DFT results

With r²SCAN shifted to the HSE06 gap, we obtain for LiBaBS3 (space group P21/c) a photon energy at which the direct absorption coefficient reaches 1 μm⁻¹ of 3.83 eV, a calculated offset of the absorption onset above the band gap of 0.74 eV, a photon energy at which the direct absorption coefficient reaches 10 μm⁻¹ of 4.26 eV, an α at 589 nm (direct transitions only) of 0.00 per μm and a photovoltaic efficiency limit of a 0.5 μm film from direct optical transitions of 0.7 %.
With r²SCAN shifted to the HSE06 gap, we obtain for Pb8O3(B2O5)(BO3)2 (space group Aea2) a photon energy at which the direct absorption coefficient reaches 1 μm⁻¹ of 3.90 eV, a calculated offset of the absorption onset above the band gap of 0.28 eV, a photon energy at which the direct absorption coefficient reaches 10 μm⁻¹ of 4.29 eV, an α at 589 nm (direct transitions only) of 0.00 per μm and a photovoltaic efficiency limit of a 0.5 μm film from direct optical transitions of 0.3 %.
With r²SCAN+U+rVV10 shifted to the HSE06 gap, we obtain for CaMn2I6 (space group P-31m) a photon energy at which the direct absorption coefficient reaches 1 μm⁻¹ of 4.14 eV, a calculated offset of the absorption onset above the band gap of 0.37 eV, a photon energy at which the direct absorption coefficient reaches 10 μm⁻¹ of 4.55 eV, an α at 589 nm (direct transitions only) of 0.00 per μm and a photovoltaic efficiency limit of a 0.5 μm film from direct optical transitions of 0.0 %.
Calculations on Li2TlPS4 (space group I-42m) with r²SCAN shifted to the HSE06 gap yield a photon energy at which the direct absorption coefficient reaches 1 μm⁻¹ of 3.38 eV, a calculated offset of the absorption onset above the band gap of 0.47 eV, a photon energy at which the direct absorption coefficient reaches 10 μm⁻¹ of 3.61 eV, an α at 589 nm (direct transitions only) of 0.00 per μm and a photovoltaic efficiency limit of a 0.5 μm film from direct optical transitions of 1.8 %.
With r²SCAN+U shifted to the HSE06 gap, we obtain for BaMnF6 (space group R-3m) a photon energy at which the direct absorption coefficient reaches 1 μm⁻¹ of 5.62 eV, a calculated offset of the absorption onset above the band gap of 0.33 eV, a photon energy at which the direct absorption coefficient reaches 10 μm⁻¹ of 6.29 eV, an α at 589 nm (direct transitions only) of 0.00 per μm and a photovoltaic efficiency limit of a 0.5 μm film from direct optical transitions of 0.0 %.
Calculations on parsonsite (Pb2UO2(PO4)2) with r²SCAN shifted to the HSE06 gap yield a photon energy at which the direct absorption coefficient reaches 1 μm⁻¹ of 3.70 eV, a calculated offset of the absorption onset above the band gap of 0.10 eV, a photon energy at which the direct absorption coefficient reaches 10 μm⁻¹ of 4.33 eV, an α at 589 nm (direct transitions only) of 0.00 per μm and a photovoltaic efficiency limit of a 0.5 μm film from direct optical transitions of 0.6 %.
With r²SCAN shifted to the HSE06 gap, we obtain for Rb2Ga2O(PO4)2 (space group P-1) a photon energy at which the direct absorption coefficient reaches 1 μm⁻¹ of 6.42 eV, a calculated offset of the absorption onset above the band gap of 0.47 eV, a photon energy at which the direct absorption coefficient reaches 10 μm⁻¹ of 7.45 eV, an α at 589 nm (direct transitions only) of 0.00 per μm and a photovoltaic efficiency limit of a 0.5 μm film from direct optical transitions of 0.0 %.
Calculations on RbC2N7O6 (space group P-1) with r²SCAN shifted to the HSE06 gap yield a photon energy at which the direct absorption coefficient reaches 1 μm⁻¹ of 4.06 eV, a calculated offset of the absorption onset above the band gap of 0.16 eV, a photon energy at which the direct absorption coefficient reaches 10 μm⁻¹ of 4.37 eV, an α at 589 nm (direct transitions only) of 0.00 per μm and a photovoltaic efficiency limit of a 0.5 μm film from direct optical transitions of 0.0 %.
With r²SCAN+rVV10 shifted to the HSE06 gap, we obtain for FrAlTe2 (space group C2/c) a photon energy at which the direct absorption coefficient reaches 1 μm⁻¹ of 3.20 eV, a calculated offset of the absorption onset above the band gap of 0.50 eV, a photon energy at which the direct absorption coefficient reaches 10 μm⁻¹ of 3.82 eV, an α at 589 nm (direct transitions only) of 0.00 per μm and a photovoltaic efficiency limit of a 0.5 μm film from direct optical transitions of 2.7 %.
With r²SCAN+rVV10 shifted to the HSE06 gap, we obtain for C13H10Ag3As2NO5 (space group P-1) a photon energy at which the direct absorption coefficient reaches 1 μm⁻¹ of 3.88 eV, a calculated offset of the absorption onset above the band gap of 0.34 eV, a photon energy at which the direct absorption coefficient reaches 10 μm⁻¹ of 4.78 eV, an α at 589 nm (direct transitions only) of 0.00 per μm and a photovoltaic efficiency limit of a 0.5 μm film from direct optical transitions of 0.2 %.
Calculations on CdBeSe2 (space group Pna21) with r²SCAN shifted to the HSE06 gap yield a photon energy at which the direct absorption coefficient reaches 1 μm⁻¹ of 2.89 eV, a calculated offset of the absorption onset above the band gap of 0.07 eV, a photon energy at which the direct absorption coefficient reaches 10 μm⁻¹ of 3.90 eV, an α at 589 nm (direct transitions only) of 0.00 per μm and a photovoltaic efficiency limit of a 0.5 μm film from direct optical transitions of 5.8 %.
Calculations on Ac3NpO7 (space group Cmcm) with r²SCAN shifted to the HSE06 gap yield a photon energy at which the direct absorption coefficient reaches 1 μm⁻¹ of 3.74 eV, a calculated offset of the absorption onset above the band gap of 0.64 eV, a photon energy at which the direct absorption coefficient reaches 10 μm⁻¹ of 5.64 eV, an α at 589 nm (direct transitions only) of 0.00 per μm and a photovoltaic efficiency limit of a 0.5 μm film from direct optical transitions of 0.8 %.
Calculations on YScI6 (space group C2) with r²SCAN shifted to the HSE06 gap+SOC yield a photon energy at which the direct absorption coefficient reaches 1 μm⁻¹ of 3.08 eV, a calculated offset of the absorption onset above the band gap of 0.24 eV, a photon energy at which the direct absorption coefficient reaches 10 μm⁻¹ of 3.27 eV, an α at 589 nm (direct transitions only) of 0.00 per μm and a photovoltaic efficiency limit of a 0.5 μm film from direct optical transitions of 3.5 %.
Calculations on CaTcCl6 (space group C2/m) with r²SCAN+rVV10 shifted to the HSE06 gap yield a photon energy at which the direct absorption coefficient reaches 1 μm⁻¹ of 3.17 eV, a calculated offset of the absorption onset above the band gap of 0.03 eV, a photon energy at which the direct absorption coefficient reaches 10 μm⁻¹ of 3.45 eV, an α at 589 nm (direct transitions only) of 0.00 per μm and a photovoltaic efficiency limit of a 0.5 μm film from direct optical transitions of 2.6 %.
Calculations on FeTi4(PO4)6 (space group P-1) with r²SCAN+U shifted to the HSE06 gap yield a photon energy at which the direct absorption coefficient reaches 1 μm⁻¹ of 3.01 eV, a calculated offset of the absorption onset above the band gap of 0.00 eV, a photon energy at which the direct absorption coefficient reaches 10 μm⁻¹ of 4.17 eV, an α at 589 nm (direct transitions only) of 0.00 per μm and a photovoltaic efficiency limit of a 0.5 μm film from direct optical transitions of 1.9 %.
With r²SCAN shifted to the HSE06 gap, we obtain for RbEu(SeO4)2 (space group C2/m) a photon energy at which the direct absorption coefficient reaches 1 μm⁻¹ of 3.53 eV, a calculated offset of the absorption onset above the band gap of 0.05 eV, a photon energy at which the direct absorption coefficient reaches 10 μm⁻¹ of 4.00 eV, an α at 589 nm (direct transitions only) of 0.00 per μm and a photovoltaic efficiency limit of a 0.5 μm film from direct optical transitions of 1.1 %.
Calculations on KSnMoF6 (space group P3) with r²SCAN+U shifted to the HSE06 gap yield a photon energy at which the direct absorption coefficient reaches 1 μm⁻¹ of 4.16 eV, a calculated offset of the absorption onset above the band gap of 0.08 eV, a photon energy at which the direct absorption coefficient reaches 10 μm⁻¹ of 4.82 eV, an α at 589 nm (direct transitions only) of 0.00 per μm and a photovoltaic efficiency limit of a 0.5 μm film from direct optical transitions of 0.0 %.
With r²SCAN+rVV10 shifted to the HSE06 gap, we obtain for C13H10CuN2O6 (space group P-1) a photon energy at which the direct absorption coefficient reaches 1 μm⁻¹ of 3.59 eV, a calculated offset of the absorption onset above the band gap of 0.07 eV, a photon energy at which the direct absorption coefficient reaches 10 μm⁻¹ of 4.38 eV, an α at 589 nm (direct transitions only) of 0.00 per μm and a photovoltaic efficiency limit of a 0.5 μm film from direct optical transitions of 0.6 %.
With r²SCAN+U shifted to the HSE06 gap, we obtain for Tl2UBr4F2 (space group C2/m) a photon energy at which the direct absorption coefficient reaches 1 μm⁻¹ of 4.10 eV, a calculated offset of the absorption onset above the band gap of 0.66 eV, a photon energy at which the direct absorption coefficient reaches 10 μm⁻¹ of 5.19 eV, an α at 589 nm (direct transitions only) of 0.00 per μm and a photovoltaic efficiency limit of a 0.5 μm film from direct optical transitions of 0.1 %.
With r²SCAN shifted to the HSE06 gap, we obtain for HoScO2Se (space group P21/m) (remark: 4f levels left out) a photon energy at which the direct absorption coefficient reaches 1 μm⁻¹ of 3.80 eV, a calculated offset of the absorption onset above the band gap of 0.54 eV, a photon energy at which the direct absorption coefficient reaches 10 μm⁻¹ of 4.36 eV, an α at 589 nm (direct transitions only) of 0.00 per μm and a photovoltaic efficiency limit of a 0.5 μm film from direct optical transitions of 0.2 %.
Calculations on K3Mg2CoF9 (space group P-3m1) with r²SCAN+U shifted to the HSE06 gap yield a photon energy at which the direct absorption coefficient reaches 1 μm⁻¹ of 7.64 eV, a calculated offset of the absorption onset above the band gap of 2.55 eV, a photon energy at which the direct absorption coefficient reaches 10 μm⁻¹ of 9.13 eV, an α at 589 nm (direct transitions only) of 0.00 per μm and a photovoltaic efficiency limit of a 0.5 μm film from direct optical transitions of 0.0 %.
Calculations on KFeCl3 (space group Pnma) with r²SCAN+U shifted to the HSE06 gap yield a photon energy at which the direct absorption coefficient reaches 1 μm⁻¹ of 3.98 eV, a calculated offset of the absorption onset above the band gap of 0.07 eV, a photon energy at which the direct absorption coefficient reaches 10 μm⁻¹ of 4.27 eV, an α at 589 nm (direct transitions only) of 0.00 per μm and a photovoltaic efficiency limit of a 0.5 μm film from direct optical transitions of 0.0 %.
With r²SCAN shifted to the HSE06 gap, we obtain for YS2 (yttrium disulfide) (space group C2/m) a photon energy at which the direct absorption coefficient reaches 1 μm⁻¹ of 3.24 eV, a calculated offset of the absorption onset above the band gap of 0.38 eV, a photon energy at which the direct absorption coefficient reaches 10 μm⁻¹ of 3.59 eV, an α at 589 nm (direct transitions only) of 0.00 per μm and a photovoltaic efficiency limit of a 0.5 μm film from direct optical transitions of 2.4 %.
Calculations on FrCu2Cl3 (space group Cmcm) with r²SCAN+rVV10 shifted to the HSE06 gap yield a photon energy at which the direct absorption coefficient reaches 1 μm⁻¹ of 3.74 eV, a calculated offset of the absorption onset above the band gap of 0.46 eV, a photon energy at which the direct absorption coefficient reaches 10 μm⁻¹ of 5.86 eV, an α at 589 nm (direct transitions only) of 0.00 per μm and a photovoltaic efficiency limit of a 0.5 μm film from direct optical transitions of 1.0 %.
Calculations on Cs2OsO2F4 (space group I4/mmm) with r²SCAN shifted to the HSE06 gap yield a photon energy at which the direct absorption coefficient reaches 1 μm⁻¹ of 5.39 eV, a calculated offset of the absorption onset above the band gap of 2.23 eV, a photon energy at which the direct absorption coefficient reaches 10 μm⁻¹ of 5.78 eV, an α at 589 nm (direct transitions only) of 0.00 per μm and a photovoltaic efficiency limit of a 0.5 μm film from direct optical transitions of 0.2 %.
Calculations on C14H24O2 (space group P21) with r²SCAN+rVV10 shifted to the HSE06 gap yield a photon energy at which the direct absorption coefficient reaches 1 μm⁻¹ of 5.58 eV, a calculated offset of the absorption onset above the band gap of 0.05 eV, a photon energy at which the direct absorption coefficient reaches 10 μm⁻¹ of 7.60 eV, an α at 589 nm (direct transitions only) of 0.00 per μm and a photovoltaic efficiency limit of a 0.5 μm film from direct optical transitions of 0.0 %.
Calculations on C15H19NO5 (space group P-1) with r²SCAN+rVV10 shifted to the HSE06 gap yield a photon energy at which the direct absorption coefficient reaches 1 μm⁻¹ of 3.64 eV, a calculated offset of the absorption onset above the band gap of 0.01 eV, a photon energy at which the direct absorption coefficient reaches 10 μm⁻¹ of 4.01 eV, an α at 589 nm (direct transitions only) of 0.00 per μm and a photovoltaic efficiency limit of a 0.5 μm film from direct optical transitions of 0.5 %.
With r²SCAN+U shifted to the HSE06 gap, we obtain for Zn2Al3CrO8 (space group R-3m) a photon energy at which the direct absorption coefficient reaches 1 μm⁻¹ of 5.89 eV, a calculated offset of the absorption onset above the band gap of 0.59 eV, a photon energy at which the direct absorption coefficient reaches 10 μm⁻¹ of 6.53 eV, an α at 589 nm (direct transitions only) of 0.00 per μm and a photovoltaic efficiency limit of a 0.5 μm film from direct optical transitions of 0.0 %.
Calculations on NH4Sm(C2O4)(SO4)·H2O (space group P21/c) with r²SCAN+rVV10 shifted to the HSE06 gap (remark: 4f levels left out) yield a photon energy at which the direct absorption coefficient reaches 1 μm⁻¹ of 5.38 eV, a calculated offset of the absorption onset above the band gap of 0.14 eV, a photon energy at which the direct absorption coefficient reaches 10 μm⁻¹ of 6.53 eV, an α at 589 nm (direct transitions only) of 0.00 per μm and a photovoltaic efficiency limit of a 0.5 μm film from direct optical transitions of 0.0 %.
Calculations on Ba2CdGe2O7 (space group P-421m) with r²SCAN shifted to the HSE06 gap yield a photon energy at which the direct absorption coefficient reaches 1 μm⁻¹ of 4.79 eV, a calculated offset of the absorption onset above the band gap of 0.18 eV, a photon energy at which the direct absorption coefficient reaches 10 μm⁻¹ of 5.48 eV, an α at 589 nm (direct transitions only) of 0.00 per μm and a photovoltaic efficiency limit of a 0.5 μm film from direct optical transitions of 0.0 %.
Calculations on K2Y2NpO6 (space group C2/m) with r²SCAN shifted to the HSE06 gap yield a photon energy at which the direct absorption coefficient reaches 1 μm⁻¹ of 4.68 eV, a calculated offset of the absorption onset above the band gap of 1.07 eV, a photon energy at which the direct absorption coefficient reaches 10 μm⁻¹ of 6.69 eV, an α at 589 nm (direct transitions only) of 0.00 per μm and a photovoltaic efficiency limit of a 0.5 μm film from direct optical transitions of 0.1 %.
Calculations on C5H5CuN4 (space group Pca21) with r²SCAN+rVV10 shifted to the HSE06 gap yield a photon energy at which the direct absorption coefficient reaches 1 μm⁻¹ of 3.07 eV, a calculated offset of the absorption onset above the band gap of 0.05 eV, a photon energy at which the direct absorption coefficient reaches 10 μm⁻¹ of 3.16 eV, an α at 589 nm (direct transitions only) of 0.00 per μm and a photovoltaic efficiency limit of a 0.5 μm film from direct optical transitions of 3.7 %.